Relaxed structures from a DFT study of a Ga dangling bond (backed by two As and one O) near the interface of Al2O3 on cation-terminated In0.5Ga0.5As(001)

They can include metastable forms and reference structures, such as a clean host or a free molecule. Learned potentials proposed many of the starting structures, and made any amorphous part.

A reaction's end (Al58As48ClGa28H3In28O98), relaxed in r2SCAN:
264
Lattice="11.849 0 0 0 11.7451 0 0.4268 0.5867 31.418" pbc="T T T"
O 7.651 10.375 0.034
In 0.417 0.076 0.075
In 6.447 5.529 0.055
Ga 9.069 3.086 0.174
Ga 2.587 3.419 0.228
In 11.592 6.429 0.325
In 6.134 0.035 0.423
Ga 8.915 9.164 0.685
Ga 2.927 9.14 0.814
As 4.405 4.608 1.634
As 7.636 1.743 1.696
As 10.25 4.656 1.708
As 7.516 7.394 1.718
As 1.684 1.647 1.801
As 10.453 10.701 1.807
As 1.586 7.474 1.888
As 4.42 10.611 1.988
In 0.049 3.151 3.139
Ga 9.024 0.301 3.229
In 5.953 3.18 3.18
Ga 8.871 6.038 3.244
Ga 3.137 6.061 3.221
In 6.007 8.93 3.242
In 11.886 9.107 3.285
Ga 2.987 0.312 3.378
As 1.694 4.597 4.637
As 7.63 10.491 4.63
As 10.309 1.779 4.73
As 7.544 4.595 4.732
As 10.29 7.541 4.671
As 4.366 7.575 4.746
As 4.441 1.724 4.759
As 1.661 10.516 4.78
In 0.097 6.094 6.108
Ga 8.959 9.037 6.136
In 6.038 0.187 6.153
In 11.895 0.274 6.184
Ga 3.037 3.185 6.171
Ga 8.939 3.185 6.204
In 5.987 6.109 6.189
Ga 3.019 9.053 6.215
As 1.671 1.728 7.649
As 10.336 4.657 7.629
As 1.651 7.569 7.641
As 7.591 7.599 7.638
As 10.304 10.511 7.626
As 7.591 1.69 7.654
As 4.385 4.645 7.653
As 4.409 10.516 7.653
Ga 8.962 0.23 9.108
Ga 3.039 0.253 9.096
In 5.997 3.18 9.109
In 11.915 3.187 9.119
Ga 3.026 6.114 9.097
Ga 8.976 6.133 9.08
In 5.99 9.048 9.128
In 11.897 9.048 9.097
As 4.395 1.721 10.579
As 10.328 1.697 10.587
As 1.649 4.688 10.577
As 7.61 4.676 10.557
As 4.399 7.551 10.583
As 10.327 7.568 10.59
As 1.647 10.533 10.551
As 7.597 10.517 10.586
In 6.039 0.291 12.04
Ga 3.02 3.217 11.998
Ga 8.978 3.215 12.015
Ga 2.992 9.03 11.974
Ga 8.947 9.026 12.034
In 11.925 0.237 12.076
In 6.035 6.127 12.075
In 11.927 6.131 12.101
As 4.381 10.496 13.368
As 1.643 1.81 13.485
As 7.621 1.805 13.504
As 4.401 4.645 13.493
As 10.296 10.475 13.505
As 10.344 4.629 13.561
As 1.654 7.641 13.564
As 7.636 7.577 13.584
Ga 3.061 12.015 14.749
Ga 8.986 0.289 14.9
Ga 3.048 6.119 14.934
In 5.977 9.134 14.904
In 5.959 3.192 15.013
In 11.926 3.206 15.111
Ga 8.996 6.057 15.066
In 11.792 8.993 15.072
As 1.588 10.712 16.21
As 4.486 1.472 16.337
As 7.453 10.765 16.316
As 4.485 7.564 16.391
As 10.364 1.578 16.513
As 7.624 4.546 16.54
As 1.766 4.708 16.488
As 10.353 7.441 16.684
Ga 2.881 9.062 17.4
Ga 8.748 9.124 17.522
Ga 3.076 2.921 17.636
In 6.41 6.461 17.805
In 0.431 0.497 18.04
Ga 8.873 2.835 18.001
O 1.505 8.005 18.138
In 6.081 0.41 18.275
In 0.457 6.194 18.269
O 7.372 8.175 18.419
O 1.636 2.133 18.605
O 7.848 1.512 18.929
O 4.346 3.351 18.956
H 9.642 3.72 19.019
O 2.787 10.04 19.077
O 8.741 10.181 19.151
O 3.43 6.063 19.521
O 4.332 0.723 19.596
Al 1.326 8.989 19.568
O 5.713 10.26 19.676
O 0.767 4.658 19.75
Al 4.614 4.857 19.793
O 6.108 5.845 19.814
Al 7.213 9.322 19.777
O 11.47 9.35 19.821
O 11.68 11.773 19.979
Al 1.18 2.988 20.078
Al 10.191 10.675 20.14
Al 4.029 10.807 20.122
O 11.794 6.991 20.47
Al 4.383 2.263 20.58
Al 8.034 1.492 20.746
O 11.484 2.536 20.804
O 6.29 2.214 20.907
O 2.27 8.336 20.922
Al 3.147 6.854 20.999
O 9.593 0.522 21.115
O 2.628 2.981 21.105
Al 0.51 5.552 21.229
O 7.223 8.245 21.225
Al 10.999 8.363 21.329
O 4.795 4.056 21.392
Al 6.239 6.741 21.373
O 8.588 3.122 21.498
O 9.604 9.601 21.467
Al 11.439 0.886 21.633
O 3.197 10.645 21.774
Al 10.322 3.32 21.931
Al 6.734 3.706 21.904
O 7.363 11.931 21.914
O 2.165 5.701 21.983
O 4.598 7.007 22.011
O 4.319 1.213 22.171
O 11.017 4.935 22.218
O 1.267 0.963 22.375
Al 3.123 4.139 22.449
O 6.987 5.459 22.357
Al 2.151 9.285 22.415
O 9.9 7.41 22.478
Al 8.505 8.585 22.538
O 0.34 9.081 22.497
Al 6.003 1.108 22.593
Al 8.986 11.486 22.808
Al 2.88 12.123 22.818
O 10.865 11.486 23.047
O 11.04 2.342 23.235
O 6.545 2.719 23.359
Al 10.359 6.051 23.475
O 1.656 3.784 23.626
O 2.846 8.138 23.607
O 4.208 4.874 23.695
O 8.542 9.972 23.73
Al 1.074 2.094 23.784
Al 3.859 6.671 23.809
Al 11.807 10.253 23.785
O 8.852 1.178 23.941
O 7.606 7.685 23.87
Al 7.455 5.962 24.008
O 1.788 10.418 23.994
O 9.057 5.136 24.218
O 2.82 1.344 24.344
O 6.182 0.47 24.355
O 11.827 6.396 24.416
Al 7.35 1.785 24.593
Al 1.219 5.127 24.739
Al 10.346 1.652 24.874
O 5.173 6.906 24.939
Al 2.393 9.094 25.02
O 12.126 1.462 25.225
Al 8.143 8.927 25.166
O 11.094 9.551 25.224
Al 5.084 4.851 25.263
O 6.864 4.869 25.251
O 2.662 5.947 25.312
O 9.547 7.522 25.549
O 6.362 9.566 25.542
Al 8.592 4.114 25.711
Al 11.462 7.787 25.69
O 10.274 3.325 25.763
Al 6.04 11.27 25.841
Al 3.689 1.59 25.869
O 4.597 3.184 25.961
O 7.841 2.518 26.069
O 3.716 9.087 26.113
Al 5.347 8.229 26.153
O 1.327 8.323 26.186
O 9.78 12.207 26.248
O 1.046 4.346 26.339
O 4.58 11.948 26.541
O 8.708 9.639 26.74
Al 10.359 10.482 26.709
Al 0.757 1.072 26.847
Al 2.692 5.098 26.957
O 4.612 5.449 27.001
Al 9.492 6.599 27.047
O 11.271 6.56 27.027
O 2.393 1.597 27.112
Al 11.427 3.636 27.095
O 6.813 7.485 27.096
O 12.148 11.185 27.056
O 6.927 12.063 27.188
Al 8.479 1.206 27.35
O 8.849 4.985 27.259
Al 2.692 8.347 27.478
Al 4.892 3.759 27.742
O 11.531 2.045 27.88
O 4.45 7.886 28.026
Al 5.849 6.32 28.097
O 2.085 6.532 28.053
Al 7.904 8.714 28.121
O 3.112 3.899 28.213
O 10.984 9.364 28.181
Al 5.413 0.55 28.335
O 6.407 4.593 28.418
Al 12.166 6.167 28.444
O 4.905 2.222 28.49
O 8.899 2.592 28.518
O 9.08 7.343 28.527
O 2.052 9.613 28.646
Al 0.414 10.445 28.628
Al 8.124 4.155 28.735
O 11.762 4.479 28.688
O 6.488 9.716 28.738
Al 3.061 2.051 28.765
O 9.142 11.944 28.791
H 2.601 6.439 28.993
O 3.724 12.002 29.111
Al 10.44 1.37 29.21
Al 5.334 8.591 29.441
Al 10.226 8.395 29.512
O 8.749 9.419 29.574
O 6.236 7.074 29.716
O 11.663 7.167 29.708
Al 3.096 10.559 29.748
Al 7.865 10.942 29.65
O 11.706 11.76 29.713
O 6.485 12.13 29.784
O 1.681 2.14 29.894
Al 0.53 3.469 30.057
O 8.334 4.669 30.454
Cl 3.355 6.527 30.521
O 4.278 9.475 30.51
O 10.813 2.618 30.575
H 4.005 3.333 30.646
O 1.28 4.577 31.175
O 2.158 10.777 31.21
O 10.596 8.674 31.26

A reaction's end (Al58As48ClGa28H3In28O98), relaxed in r2SCAN:
264
Lattice="11.849 0 0 0 11.7451 0 0.4268 0.5867 31.418" pbc="T T T"
In 0.471 0.102 0.03
In 6.544 5.599 0.013
Ga 9.14 3.133 0.109
O 7.875 10.628 0.136
H 3.246 0.503 0.275
In 11.422 6.672 0.3
In 6.102 0.164 0.414
Ga 2.66 3.473 0.576
Ga 2.936 9.193 0.872
Ga 8.968 9.313 0.854
As 7.672 1.833 1.676
As 10.289 4.733 1.669
As 4.381 4.933 1.674
As 7.548 7.469 1.755
As 1.631 1.657 1.886
As 1.549 7.517 1.867
As 10.559 10.809 1.895
As 4.493 10.619 2.032
In 5.94 3.31 3.09
Ga 9.034 0.4 3.237
In 11.885 3.255 3.193
Ga 8.91 6.093 3.259
Ga 3.071 6.198 3.328
In 6.032 8.961 3.319
In 0.086 9.158 3.345
Ga 3.05 0.338 3.409
As 7.664 10.56 4.644
As 4.48 1.825 4.724
As 1.687 4.667 4.695
As 7.544 4.655 4.716
As 10.312 7.598 4.698
As 10.313 1.852 4.76
As 4.366 7.655 4.825
As 1.706 10.573 4.823
In 6.056 0.27 6.142
In 11.914 0.335 6.196
Ga 3.061 3.236 6.185
Ga 8.931 3.253 6.217
In 0.095 6.16 6.166
In 6.005 6.152 6.213
Ga 8.979 9.1 6.157
Ga 3.045 9.133 6.289
As 7.607 7.656 7.647
As 10.329 10.567 7.638
As 7.604 1.746 7.668
As 1.693 1.782 7.658
As 4.404 4.688 7.671
As 10.331 4.708 7.652
As 1.668 7.627 7.678
As 4.446 10.604 7.677
Ga 3.056 0.312 9.121
Ga 8.979 0.28 9.119
In 6.009 3.223 9.133
In 11.927 3.234 9.128
Ga 3.044 6.158 9.117
Ga 8.98 6.186 9.102
In 6.01 9.104 9.142
In 11.907 9.102 9.126
As 10.347 1.739 10.594
As 4.411 1.767 10.601
As 1.666 4.727 10.585
As 7.623 4.721 10.571
As 4.421 7.595 10.588
As 10.34 7.611 10.604
As 1.666 10.582 10.564
As 7.622 10.562 10.596
Ga 3.032 3.256 12.017
Ga 8.994 3.253 12.023
Ga 3.007 9.064 11.98
In 6.055 0.325 12.051
In 11.938 0.276 12.092
In 6.047 6.166 12.091
In 11.941 6.167 12.11
Ga 8.963 9.065 12.05
As 4.399 10.522 13.367
As 1.659 1.843 13.496
As 7.637 1.838 13.505
As 4.416 4.678 13.502
As 10.318 10.505 13.515
As 10.363 4.659 13.563
As 7.656 7.608 13.592
As 1.672 7.671 13.564
Ga 3.078 0.292 14.75
Ga 8.998 0.317 14.9
Ga 3.058 6.145 14.943
In 5.989 9.158 14.907
In 5.972 3.215 15.02
In 11.937 3.236 15.12
Ga 9.021 6.085 15.075
In 11.81 9.011 15.081
As 1.619 10.72 16.209
As 4.508 1.481 16.33
As 7.47 10.783 16.309
As 4.506 7.579 16.388
As 10.38 1.596 16.505
As 7.652 4.558 16.534
As 1.779 4.73 16.494
As 10.387 7.451 16.69
Ga 2.91 9.072 17.407
Ga 8.769 9.13 17.498
Ga 3.082 2.922 17.619
In 6.427 6.461 17.795
In 0.438 0.492 18.022
Ga 8.893 2.839 18.005
O 1.538 8.018 18.148
In 6.101 0.406 18.279
In 0.506 6.203 18.312
O 7.391 8.18 18.388
O 1.638 2.131 18.575
O 7.878 1.503 18.917
O 4.357 3.341 18.93
H 9.657 3.731 19.019
O 2.832 10.036 19.087
O 8.769 10.179 19.122
O 3.394 6.031 19.503
O 4.353 0.709 19.585
Al 1.377 9 19.587
O 5.749 10.26 19.674
O 0.76 4.628 19.758
Al 4.605 4.847 19.776
O 6.095 5.84 19.786
Al 7.244 9.311 19.761
O 11.523 9.337 19.83
O 11.694 11.762 19.953
Al 1.181 2.959 20.063
Al 10.221 10.645 20.125
Al 4.066 10.797 20.141
O 11.82 6.959 20.464
Al 4.408 2.254 20.561
Al 8.055 1.474 20.735
O 11.497 2.502 20.805
O 6.312 2.201 20.883
O 2.294 8.326 20.944
Al 3.134 6.822 20.99
O 9.616 0.492 21.11
O 2.634 2.932 21.078
Al 0.5 5.514 21.243
O 7.23 8.215 21.191
Al 11.039 8.34 21.331
O 4.793 4.025 21.359
Al 6.234 6.718 21.357
O 9.623 9.542 21.41
O 8.605 3.097 21.487
Al 11.458 0.848 21.63
O 3.228 10.619 21.797
Al 10.332 3.285 21.931
Al 6.747 3.688 21.892
O 7.385 11.918 21.898
O 2.163 5.665 21.986
O 4.588 6.936 21.98
O 4.346 1.201 22.15
O 11.002 4.906 22.224
O 6.97 5.435 22.343
O 1.285 0.92 22.371
Al 3.105 4.077 22.427
O 9.933 7.386 22.466
Al 8.53 8.548 22.488
O 0.369 9.046 22.517
Al 2.187 9.25 22.47
Al 6.028 1.089 22.584
Al 9.013 11.483 22.8
Al 2.914 12.115 22.796
O 10.894 11.434 23.029
O 11.045 2.307 23.233
O 6.562 2.696 23.343
Al 10.322 6.019 23.481
O 1.638 3.74 23.596
O 2.913 8.095 23.631
O 4.194 4.75 23.678
O 8.578 9.953 23.667
Al 1.084 2.048 23.783
Al 3.833 6.552 23.795
O 7.641 7.666 23.82
Al 11.833 10.211 23.817
O 8.864 1.161 23.943
Al 7.332 5.963 24.028
O 1.813 10.319 24.071
O 8.998 5.149 24.224
O 2.833 1.286 24.333
O 6.209 12.195 24.339
O 11.788 6.342 24.443
Al 7.357 1.774 24.595
Al 1.221 5.09 24.729
O 5.302 6.783 24.74
Al 10.347 1.66 24.884
Al 8.202 8.913 25.088
Al 2.428 8.971 25.097
O 12.121 1.418 25.212
Al 5.074 4.661 25.226
O 6.843 4.776 25.242
O 11.041 9.528 25.231
O 2.666 5.924 25.251
O 6.381 9.507 25.368
O 9.499 7.534 25.555
Al 8.579 4.122 25.707
Al 11.432 7.744 25.706
O 10.277 3.335 25.779
Al 6.106 11.194 25.794
Al 3.738 1.439 25.858
O 4.66 3.018 25.915
Al 5.416 8.135 25.894
O 7.859 2.502 26.073
O 1.271 8.288 26.207
O 3.75 8.732 26.218
O 1.073 4.277 26.307
O 9.778 12.218 26.261
O 4.588 11.737 26.465
O 8.609 9.673 26.686
Al 10.304 10.48 26.689
Al 0.757 1.017 26.822
O 4.56 5.331 26.904
Al 2.655 5.072 27.025
O 2.415 1.455 27.079
Al 11.458 3.649 27.095
Al 9.405 6.634 27.066
O 11.169 6.551 27.069
O 6.587 7.456 27.089
O 12.117 11.143 27.053
O 6.973 12 27.159
O 8.78 5.012 27.257
Al 8.482 1.233 27.35
Al 2.618 8.06 27.589
Al 4.905 3.608 27.698
O 11.587 2.049 27.86
O 1.943 6.42 27.985
Al 7.634 8.827 28.024
Al 5.624 6.291 28.12
O 3.155 3.763 28.202
O 10.82 9.436 28.212
O 4.922 1.984 28.319
Al 5.434 11.995 28.302
O 6.326 4.566 28.417
O 4.182 7.529 28.406
O 6.041 9.698 28.429
O 8.88 2.631 28.537
Al 12.135 6.193 28.472
O 8.871 7.449 28.47
Al 12.212 10.398 28.618
Al 3.113 1.895 28.696
Al 8.062 4.183 28.715
O 11.818 4.471 28.703
O 1.944 9.47 28.686
O 9.242 12.021 28.811
O 3.713 11.809 29.074
Al 10.545 1.432 29.208
Al 5.2 8.533 29.431
Al 9.986 8.469 29.464
O 8.419 9.487 29.524
O 6.19 7.071 29.747
O 11.44 7.173 29.701
Al 3.013 10.406 29.75
O 11.75 11.768 29.703
Al 8.079 11.152 29.802
O 6.515 12.002 29.807
O 1.799 2.096 29.911
Al 0.737 3.514 30.027
O 8.362 4.728 30.429
O 10.95 2.673 30.574
O 4.182 9.345 30.593
H 3.807 0.792 31.028
Cl 5.031 3.2 30.977
O 1.6 4.633 31.07
O 10.45 8.839 31.179
O 2.116 10.729 31.232

A reaction's end (Al58As48ClGa28H3In28O98), relaxed in r2SCAN under constraints:
264
Lattice="11.849 0 0 0 11.7451 0 0.4268 0.5867 31.418" pbc="T T T"
In 0.414 0.057 0.038
O 7.636 10.359 0.039
In 6.472 5.514 0.054
Ga 9.078 3.074 0.167
In 11.568 6.385 0.304
In 6.14 0.032 0.424
Ga 2.498 3.34 0.424
Ga 8.904 9.137 0.651
Ga 2.925 9.138 0.805
As 7.642 1.737 1.696
As 4.414 4.599 1.666
As 10.236 4.641 1.724
As 7.515 7.376 1.723
As 10.449 10.683 1.778
As 1.636 1.56 1.853
As 1.589 7.447 1.857
As 4.429 10.591 1.981
Ga 9.029 0.281 3.216
In 5.968 3.168 3.198
In 11.879 3.151 3.167
Ga 3.136 6.06 3.231
In 6.01 8.914 3.246
Ga 8.868 6.028 3.256
In 11.885 9.088 3.253
Ga 3.019 0.266 3.409
As 1.698 4.587 4.642
As 7.636 10.477 4.626
As 10.303 1.753 4.736
As 7.549 4.585 4.749
As 10.299 7.532 4.666
As 4.45 1.709 4.768
As 4.369 7.566 4.754
As 1.654 10.484 4.778
In 0.097 6.084 6.113
Ga 8.966 9.025 6.135
In 6.048 0.169 6.161
In 11.9 0.253 6.187
Ga 3.038 3.17 6.178
Ga 8.944 3.17 6.214
In 5.987 6.097 6.2
Ga 3.02 9.038 6.223
As 1.672 1.712 7.649
As 10.34 4.644 7.632
As 1.652 7.555 7.647
As 7.597 7.59 7.638
As 10.307 10.497 7.629
As 7.595 1.677 7.661
As 4.385 4.631 7.658
As 4.411 10.503 7.655
Ga 3.043 0.241 9.101
Ga 8.966 0.218 9.115
In 5.999 3.168 9.116
In 11.919 3.174 9.124
Ga 3.028 6.102 9.104
Ga 8.979 6.122 9.083
In 5.994 9.036 9.132
In 11.899 9.036 9.104
As 4.397 1.71 10.582
As 10.332 1.687 10.59
As 1.651 4.677 10.581
As 7.613 4.667 10.558
As 4.402 7.54 10.585
As 10.329 7.556 10.594
As 1.649 10.523 10.553
As 7.6 10.507 10.589
In 6.042 0.282 12.045
Ga 3.023 3.208 12.004
Ga 8.982 3.207 12.019
Ga 2.995 9.02 11.978
Ga 8.95 9.016 12.038
In 11.929 0.227 12.082
In 6.038 6.117 12.081
In 11.93 6.121 12.107
As 4.384 10.487 13.369
As 1.645 1.803 13.487
As 7.623 1.798 13.505
As 4.404 4.636 13.496
As 10.299 10.466 13.506
As 10.347 4.62 13.564
As 1.657 7.634 13.565
As 7.638 7.57 13.586
Ga 3.064 12.008 14.751
Ga 8.99 0.282 14.901
Ga 3.051 6.112 14.938
In 5.981 9.128 14.908
In 5.962 3.184 15.019
In 11.929 3.2 15.117
Ga 8.999 6.051 15.071
In 11.795 8.985 15.076
As 1.591 10.707 16.208
As 4.489 1.464 16.338
As 7.456 10.762 16.316
As 4.489 7.557 16.391
As 10.366 1.571 16.514
As 7.627 4.541 16.541
As 1.768 4.703 16.491
As 10.356 7.434 16.687
Ga 2.886 9.058 17.398
Ga 8.751 9.121 17.521
Ga 3.081 2.916 17.639
In 6.414 6.456 17.81
In 0.437 0.491 18.042
Ga 8.876 2.828 18.004
O 1.507 8.004 18.132
In 6.085 0.406 18.282
In 0.465 6.192 18.278
O 7.373 8.174 18.415
O 1.639 2.13 18.603
O 7.849 1.508 18.93
O 4.354 3.348 18.951
H 9.648 3.717 19.015
O 2.793 10.037 19.07
O 8.745 10.177 19.147
O 3.436 6.061 19.518
O 4.334 0.722 19.593
Al 1.331 8.984 19.567
O 5.72 10.263 19.67
O 0.771 4.654 19.75
Al 4.619 4.854 19.792
O 6.115 5.841 19.814
Al 7.217 9.319 19.777
O 11.476 9.349 19.818
O 11.682 11.772 19.976
Al 1.185 2.984 20.079
Al 10.194 10.673 20.141
Al 4.031 10.806 20.12
O 11.803 6.989 20.465
Al 4.387 2.258 20.584
Al 8.034 1.488 20.75
O 11.485 2.533 20.801
O 6.291 2.208 20.909
O 2.279 8.332 20.915
Al 3.156 6.851 21
O 9.593 0.52 21.111
O 2.637 2.978 21.098
Al 0.515 5.55 21.23
O 7.228 8.242 21.222
Al 11.006 8.362 21.33
O 4.802 4.05 21.386
Al 6.244 6.738 21.377
O 8.588 3.12 21.494
O 9.609 9.596 21.463
Al 11.442 0.884 21.63
O 3.199 10.644 21.762
Al 10.322 3.319 21.926
Al 6.734 3.705 21.907
O 7.366 11.931 21.923
O 2.171 5.697 21.978
O 4.604 6.996 22.009
O 4.319 1.203 22.175
O 11.014 4.934 22.206
O 1.27 0.969 22.371
Al 3.13 4.136 22.447
O 6.991 5.456 22.36
Al 2.164 9.282 22.41
O 9.906 7.41 22.475
Al 8.51 8.585 22.538
O 0.352 9.08 22.494
Al 6.003 1.104 22.601
Al 8.992 11.489 22.814
Al 2.875 12.11 22.824
O 10.872 11.484 23.033
O 11.038 2.349 23.235
O 6.548 2.715 23.36
Al 10.359 6.046 23.468
O 1.66 3.785 23.61
O 2.873 8.152 23.599
O 4.229 4.854 23.689
O 8.54 9.976 23.727
Al 1.075 2.101 23.777
Al 3.857 6.661 23.828
Al 11.818 10.257 23.78
O 8.859 1.18 23.948
O 7.613 7.69 23.866
Al 7.444 5.968 24.017
O 1.806 10.432 23.98
O 9.056 5.144 24.221
O 2.821 1.342 24.345
O 6.187 0.472 24.368
O 11.825 6.391 24.407
Al 7.354 1.789 24.598
Al 1.234 5.134 24.729
Al 10.349 1.674 24.883
O 5.206 6.896 24.924
Al 2.404 9.101 25.017
O 12.127 1.471 25.218
Al 8.151 8.926 25.167
O 11.066 9.566 25.203
Al 5.095 4.823 25.254
O 6.873 4.854 25.252
O 2.684 5.963 25.261
O 9.537 7.535 25.559
O 6.362 9.566 25.553
Al 8.602 4.122 25.714
Al 11.457 7.789 25.681
O 10.288 3.343 25.777
Al 3.694 1.582 25.863
Al 6.046 11.27 25.852
O 4.632 3.15 25.965
O 7.855 2.52 26.074
O 1.292 8.365 26.138
O 3.709 9.033 26.127
Al 5.352 8.216 26.152
O 1.076 4.346 26.317
O 9.788 12.225 26.262
O 4.582 11.946 26.554
O 8.71 9.661 26.74
Al 10.366 10.489 26.688
Al 0.755 1.085 26.838
Al 2.692 5.179 26.982
O 4.632 5.437 26.976
O 11.262 6.556 27.021
O 12.153 11.195 27.031
O 2.396 1.599 27.112
Al 11.463 3.675 27.097
Al 9.496 6.602 27.055
O 6.846 7.486 27.096
O 6.927 12.072 27.203
O 8.839 4.993 27.266
Al 8.482 1.214 27.355
Al 2.661 8.243 27.476
Al 4.895 3.752 27.728
O 11.555 2.074 27.883
O 2.064 6.572 27.912
O 4.503 7.856 28.018
Al 5.855 6.326 28.076
Al 7.933 8.723 28.118
O 3.125 3.918 28.212
O 10.989 9.367 28.164
Al 5.408 0.56 28.343
O 6.402 4.591 28.428
Al 0.413 6.214 28.403
O 4.895 2.233 28.534
O 8.91 2.602 28.526
O 9.086 7.349 28.538
O 2.053 9.587 28.626
Al 0.435 10.436 28.588
Al 8.124 4.161 28.732
O 11.825 4.514 28.69
Al 3.055 2.055 28.751
O 6.521 9.716 28.758
O 9.145 11.961 28.808
O 3.722 11.986 29.113
Al 10.45 1.393 29.192
Al 5.363 8.586 29.42
Al 10.253 8.388 29.5
O 8.784 9.432 29.583
Al 7.873 10.944 29.649
O 6.218 7.047 29.733
O 11.683 7.167 29.691
Al 3.095 10.526 29.72
O 11.736 11.77 29.674
O 6.483 12.128 29.791
O 1.728 2.185 29.941
Al 0.551 3.509 30.066
H 3.544 5.225 30.154
O 8.338 4.664 30.46
Cl 3.335 6.502 30.522
O 4.251 9.403 30.492
O 10.836 2.63 30.571
H 3.86 3.815 30.568
O 2.171 10.769 31.194
O 1.25 4.591 31.258
O 10.597 8.642 31.263
